First-principles data

compound  symmetry  method  remark  result
Mg5Ir  C2/m, monoclinic  DFT (r2SCAN)  -  imaginary part of the interband dielectric function at 0.5 eV 43; imaginary part of the interband dielectric function at 0.75 eV 49; imaginary part of the interband dielectric function at 1 eV 48; imaginary part of the interband dielectric function at 1.25 eV 41; imaginary part of the interband dielectric function at 1.5 eV 30; imaginary part of the interband dielectric function at 2 eV 17
LiCa2ScTe4  P2/m  r2SCAN+rVV10  -  average volume per atom 28.6 A^3/atom
Ca2ScPt7Si3  I-4m2, tetragonal  DFT (r2SCAN)  -  spectral width of the hyperbolic regime 0.00 eV; average interband ε₂ between 800 and 2500 nm 37
SrPtGeSi2  I4mm, tetragonal  DFT (r2SCAN)  -  absorption cross section per unit volume of a small sphere in water from 400 to 700 nm 15 μm²/μm³; absorption cross section per unit volume of a small sphere in water from 700 to 1350 nm 5.2 μm²/μm³
Cs4NdAc3S8  R-3m  r2SCAN+rVV10  4f levels left out  energy above the convex hull 8 meV/atom; crystal density 4.97 g/cm^3; formation energy per atom including spin-orbit coupling -2.157 eV/atom
Rh4Sn3Sb  Pm, monoclinic  DFT (r2SCAN)  -  reflectance at a wavelength of 450 nm 46 %; reflectance at a wavelength of 550 nm 52 %; reflectance at a wavelength of 633 nm 55 %; reflectance at a wavelength of 650 nm 54 %
C6H6BrFeNO3S2  P21/c  r2SCAN+rVV10  -  mean atoms-in-molecules (AIM) charge on Br -0.52 e
SrC18  P-62m  r2SCAN+rVV10  -  average volume per atom 9.7 A^3/atom
ZrVRh6  P4/mmm, tetragonal  DFT (r2SCAN)  -  4d-projected electron count per Zr site in the occupied bands 2.9; normalized first moment of the occupied Zr 4d projected density of states about E_F -2.95 eV; 3d-projected electron count per V site in the occupied bands 3.7; normalized first moment of the occupied V 3d projected density of states about E_F -2.31 eV; 4d-projected electron count per Rh site in the occupied bands 8.2; normalized first moment of the occupied Rh 4d projected density of states about E_F -2.89 eV
Mg3Pd2Sn3  Cmcm, orthorhombic  DFT (r2SCAN)  -  average volume per atom 21.2 A^3/atom
Ba2Pt4CuZn3  P-4m2, tetragonal  DFT (r2SCAN)  -  wavelength at the reflectance minimum 500 nm; R at the reflectance dip 44 %
Sr3PbF8  I4/mmm  DFT (r2SCAN)  -  mean atoms-in-molecules (AIM) charge on Sr 1.72 e; mean atoms-in-molecules (AIM) charge on Pb 1.61 e; mean atoms-in-molecules (AIM) charge on F -0.85 e
HfZrBiP  P-3m1, trigonal  DFT (r2SCAN)  -  DOS(E_F) 0.25 per eV per atom
SrPtV2O8  P-3m1  DFT (r2SCAN)  -  electron effective mass m* 2.80 m₀
CoPSe  Pca2_1, orthorhombic  DFT (r2SCAN)  -  elastic tensor component C44 101 GPa; elastic tensor component C55 104 GPa; elastic tensor component C66 102 GPa
Sr6Au5  Immm  DFT (r2SCAN)  -  reflectance at a wavelength of 450 nm 22 %; reflectance at a wavelength of 550 nm 59 %; reflectance at a wavelength of 633 nm 68 %; reflectance at a wavelength of 650 nm 70 %
C16H12FeO2Se  P-1, triclinic  r2SCAN+rVV10 shifted to the HSE06 gap  -  long-wavelength refractive index 1.91; optical dielectric constant 3.64; RI at 589 nm 1.99; long-wavelength Δn 0.490; birefringence at 589 nm 0.604; direct-transition absorption onset at α = 1 × 10⁴ cm⁻¹ 2.76 eV
Cs5GeP3  Pnma, orthorhombic  r2SCAN+rVV10  -  ΔE(VB1–VB2) 0.00 eV
Na2AuInCl6  P1  r2SCAN+rVV10  -  energy above the convex hull 53 meV/atom; cohesive energy (E_coh) 3.12 eV/atom; crystal density 3.79 g/cm^3; formation energy per atom including spin-orbit coupling -1.455 eV/atom
K2CdFeF6  I4/mmm, tetragonal  r2SCAN+U  -  valence-band hole effective mass within the ab plane 37 m₀
Ca2NiIO6  P2_1/c, monoclinic  r2SCAN+U  -  Fermi-level DOS including spin-orbit effects 0.08 per eV per atom
Ba3AlP3  P2_1/c, monoclinic  r2SCAN+rVV10  -  effective mass m_n* for electrons 2° away from [101] 0.55 m₀; electron mass parallel to the b-axis 0.76 m₀; effective mass m_n* for electrons 18° away from [10−1] 1.6 m₀
Ni5P  C2/m, monoclinic  DFT (r2SCAN)  -  magnetization M 0.07 μB per atom
C4H7AgN2O3  C222_1, orthorhombic  r2SCAN+rVV10 shifted to the HSE06 gap  -  long-wavelength refractive index 1.73; optical dielectric constant 2.98; RI at 589 nm 1.75; long-wavelength Δn 0.042; birefringence at 589 nm 0.042; constringence 41
C8H9N3O2S2  P-1, triclinic  hybrid DFT (HSE06)  -  computed minimum direct energy gap 3.55 eV; computed electronic band gap E_g with SOC included 3.53 eV
C10H8N2S  P-1, triclinic  r2SCAN with spin–orbit coupling  -  r²SCAN energy gap with spin-orbit interaction 3.22 eV
Li2Ag2ZnF6  C2/m  DFT (r2SCAN)  -  n-type DOS effective mass 0.62 m₀; effective density of states in the conduction band at 300 K 1.2e+19 cm⁻³; hole effective mass 3.8 m₀; m_h* (DOS) 12 m₀; VB effective density of states at 300 K 9.9e+20 cm⁻³; ΔE(VB1–VB2) 0.05 eV
Cs3ScBi2  Ibam, orthorhombic  r2SCAN+rVV10  -  computed electronic band gap 0.71 eV
Ba3Pd3Zn8  Immm, orthorhombic  DFT (r2SCAN)  -  ω_p 3.62 eV; root-mean-square Fermi velocity 4.87 ×10⁵ m/s; interconnect figure of merit ρλ 20.2 ×10⁻¹⁶ Ω m²; minimum plasma frequency 2.85 eV; maximum plasma frequency 4.42 eV; resistivity–mean free path product along the best axis 14.8 ×10⁻¹⁶ Ω m²
Pd6Cu5Bi  Cmmm, orthorhombic  DFT (r2SCAN)  -  6p-projected electron count per Bi site in the occupied bands 3.2; normalized first moment of the occupied Bi 6p projected density of states about E_F -4.58 eV
Ta3SiN4  Pm-3m, cubic  DFT (r2SCAN)  -  Fermi-level DOS including spin-orbit effects 0.36 per eV per atom; cohesive energy per atom with spin-orbit coupling (SOC) 6.32 eV/atom
cubic CoSe2  -  DFT (r2SCAN)  -  real part of the dielectric function at 633 nm 12; imaginary part of the dielectric function at 633 nm 13